compound, space group, system, method, remark, result
MgSrOTe, P3m1, -, DFT-r2SCAN, -, V/N 24.8 Å^3/atom
Tl₂Ti₂GeMoO₁₀, Pna2₁, -, r2SCAN+U, -, V/N 15.8 Å^3/atom
MnNaTe₂, P-3m1, -, DFT-r2SCAN, -, V/N 27.1 Å^3/atom
IrTe2, Pnma, -, vdW-DF-cx, -, ΔE_f -0.24 eV atom⁻¹
NiPbNa₂O₄, I2₁2₁2₁, temperature: 300, r2SCAN+U, without scattering by spins, r2SCAN+U BTE mean phonon thermal conductivity at room temperature neglecting phonon-isotope scattering 3.76 W/(m·K)
CdAsP, I2₁2₁2₁, -, r2SCAN+rVV10, -, ΔE_f -0.13 eV atom⁻¹
PtCoFe, I4mm, -, DFT-r2SCAN, -, "largest site-resolved magnetic moment 3.16 μ_B; μ_0M_s 1.64 T; modulus of the electron spin polarization P(E_F) 58 %; lowest energy among non-FM spin configurations, referenced to FM 37 meV per magnetic atom"
Ti₂Mg₈CO₉, R-3m, -, DFT-r2SCAN, -, ΔE_f -2.77 eV atom⁻¹
2H-VTe2, P63/mmc, -, r2SCAN+D4, -, ΔE_f -0.42 eV atom⁻¹
VHgAg₃O₄, R3m, -, "HSE06 with spin-orbit coupling where it matters, at 300 K", -, hole density-of-states effective mass (HSE06) 6.20 m₀
AuIrMg₂Sb₂, P-4m2, -, r2SCAN+rVV10, -, V/N 21.1 Å^3/atom
Li2MgGeO4, Pmn21, -, DFT-r2SCAN, -, magnetic moment per atom 0.00 μB per atom
SmY2Ta3O12, P2/c, -, DFT-r2SCAN, -, elastic shear modulus 76 GPa; Young's modulus E 196 GPa
Be₂NiCo(001) surface, P4/mmm, non-spin-polarized, DFT-r2SCAN, -, E_surf 2.72 J m-2
SiAs, P2₁/m, -, DFT-r2SCAN, -, ΔE_f -0.08 eV atom⁻¹
CuPrBaS₃, Cmcm, -, r2SCAN+rVV10, -, bulk modulus B 56 GPa